DFT results

r2SCAN on HSE06 geometries predicts that a complex of S at the O position and Sr at the Hf position in monoclinic HfO2 [P21/c, no. 14] (charge +1, spin 1/2, on the O site with 3 Hf at a mean 2.08 Å, about C1 symmetry, nucleus: O with 4 Hf at 2.12 to 2.28 Å, 2.8 Å from the atom with the most spin) (remark: this charge is never the stable one; in a test radical the isotropic part was over 25% off the all-electron value) has a ¹⁷O A_iso of -5.41 MHz and an anisotropic ¹⁷O hyperfine coupling constant b (A∥ = a + 2b) of -2.48 MHz.
r2SCAN on HSE06 geometries gives a complex of Nb at the Zr position and Si at the Zr position in monoclinic ZrO2 [P21/c, no. 14] (charge -1, spin 1, about C1 symmetry, nucleus: O with 2 Zr at 2.04 to 2.12 Å and 1 Nb at 2.18 Å, 2.18 Å from the atom with the most spin) (remark: in a test radical the isotropic part was over 25% off the all-electron value) a ¹⁷O A_iso of -1.35 MHz and an anisotropic ¹⁷O hyperfine coupling constant b (A∥ = a + 2b) of 1.67 MHz.
DD-PBE0 on HSE06 geometries predicts that Mg at the Al position in theta-Al2O3 (charge 0, spin 1/2, on the Al site with 6 O at a mean 1.93 Å, about C1 symmetry, nucleus: O with 3 Al at 1.77 to 1.89 Å, 3.08 Å from the atom with the most spin) (remark: HSE06, which gave the structure, may spread the hole too far) has a ¹⁷O A_iso of -2.58 MHz, an anisotropic ¹⁷O hyperfine coupling constant b (A∥ = a + 2b) of -2.75 MHz, a ¹⁷O quadrupolar coupling constant CQ of 2.83 MHz and an integrated spin magnetization in the atom's Voronoi volume of 0.013 electrons.